Simulation summary

Within DFT-r2SCAN, In3 Pt12 Ti1 (P4/mmm, tetragonal) is found to have a G of 77 GPa and a Young's modulus (Y) of 207 GPa.

Within derived from HSE06, and from the study of a defect (r2SCAN, against HSE06's band edges, with one trapped carrier's self-interaction removed), a zinc atom occupying a gallium lattice site in Cs1 Ga1 In1 O4 Rb1 (I-4, tetragonal) is found to have a depth of the dopant acceptor level from the nearest band edge of 1.68 eV.

Within DFT-r2SCAN, Ga4 Ge2 K1 Ni1 (P4/mmm, tetragonal) is found to have a density of 5.80 g/cm³, a decomposition energy (negative if stable) of 106 meV/atom, a cohesive energy Ec of 3.25 eV per atom and a DOS at the Fermi level of 0.29 per eV per atom.

Within DFT-r2SCAN, O6 Sc1 Zr5 (P-6, hexagonal) is found to have a formation energy per atom of -2.96 eV per atom.

Cd6 In1 O8 (Fm-3m, cubic) was studied in DFT-r2SCAN, where its bulk elastic modulus equals 129 GPa.

AuSn2Se4 (R-3m) was studied in r2SCAN+rVV10, where its cell volume per atom equals 24.1 Å^3/atom.

Te2 V1 (C2/m, monoclinic) was studied in r2SCAN+rVV10, where its formation energy per atom equals -0.45 eV per atom.

beta-NaFeO2-type CdGeN2 was studied in DFT-r2SCAN, where its magnetization M equals 0.00 μB/atom.

RuN2 (Pnnm) was studied in DFT-r2SCAN, where its G equals 180 GPa and its Young's modulus (Y) equals 453 GPa.

double perovskite Sr2AlNbO6 was studied in DD-r2SCANH with spin-orbit coupling, where its computed E_gap equals 5.56 eV.

MgCd2BeS4 (I-4) was studied in r2SCAN+rVV10, where its formation energy per atom equals -1.09 eV per atom.

Within DFT-r2SCAN, H10 Mg1 Rb2 Si2 Zn2 (C2/m, monoclinic) is found to have a magnetization M of 0.00 μB/atom.

Al3 As1 S3 (C2221, orthorhombic) was studied in r2SCAN+rVV10, where its G equals 30 GPa and its Young's modulus (Y) equals 75 GPa.

Within DFT-r2SCAN, Cd1 Cs1 Sc1 Se3 (Cmcm, orthorhombic) is found to have a bulk elastic modulus of 27 GPa.

Within r2SCAN+rVV10, Cs3Ga13As10 (R-3) is found to have a decomposition energy (negative if stable) of 36 meV/atom and a cohesive energy Ec of 3.19 eV per atom.

Re1 Te3 (I4mm, tetragonal) was studied in r2SCAN+rVV10, where its computed E_gap equals 0.00 eV.